La₃AlCrS₇ (lanthanum aluminum chromium sulfide) [P2₁, #4]; DFT-HSE06; calculated bandgap 2.1 eV